Within r2SCAN, the (11-20) CsTe3Zr2 surface in #187 is found to have a workfunction of 2.80 eV.

Within r²SCAN+rVV10, the (010) lanthanum diphosphide surface in #14 is found to have a workfunction of 3.50 eV.

Within r²SCAN+rVV10, the (001) CsGaPt5Te2 surface in #123 is found to have a workfunction of 1.62 eV.

Within r²SCAN+rVV10, the (001) surface of Ti3Pt2Pb2 in I4/mmm is found to have a workfunction of 4.13 eV.

Within r2SCAN, the (10-10) surface of HfPt3 in P63/mmc is found to have a workfunction of 5.25 eV.

the (112) PPd6 surface in #123 was studied in r2SCAN, where its workfunction equals 5.04 eV.

the (100) OsPtSi surface in #62 was studied in r2SCAN, where its workfunction equals 4.94 eV.

The (001) surface of LaOs2Si2 in I4/mmm was studied in r2SCAN, where its workfunction equals 2.04 eV.

Within r2SCAN, the (110) AlRuY surface in #63 is found to have a workfunction of 2.91 eV.

the (001) NTeTh surface in #129 was studied in r²SCAN+rVV10, where its workfunction equals 6.23 eV.

the (112) GeIrNb surface in #62 was studied in r2SCAN, where its workfunction equals 4.69 eV.

the (103) AcGe2Pt2 surface in #139 was studied in r2SCAN, where its workfunction equals 3.97 eV.

Within PBE, the (110) CoLa2 surface in #58 (non-spin-polarized) is found to have a workfunction of 2.68 eV.

Within r²SCAN+rVV10, the (001) Ge2Ru2Y surface in #139 is found to have a workfunction of 2.69 eV.

the (001) LuOs2Si2 surface in #139 was studied in r²SCAN+rVV10, where its workfunction equals 2.84 eV.

the (10-10) Mg2N2Th surface in #164 was studied in r2SCAN, where its workfunction equals 3.67 eV.

the (010) CaGe3Th surface in #63 was studied in r2SCAN, where its workfunction equals 2.34 eV.

Within r²SCAN+rVV10, the (110) CsCl-type LiPd surface in #221 is found to have a workfunction of 3.94 eV.

Within PBE, the (121) CaCu2 surface in #74 is found to have a workfunction of 3.19 eV.

the (110) LaPt surface in #221 was studied in r²SCAN+rVV10, where its workfunction equals 2.70 eV.

the (111) GePdPt surface in #62 was studied in r2SCAN, where its workfunction equals 4.79 eV.

Within PBE, the (0001) LaOsTc3Th surface in #164 is found to have a workfunction of 2.43 eV.

Within r²SCAN+rVV10, the (110) H2Nb2SnTi surface in #40 is found to have a workfunction of 3.96 eV.

the (103) Rh2Si2Tb surface in #139 was studied in r2SCAN, where its workfunction equals 4.20 eV.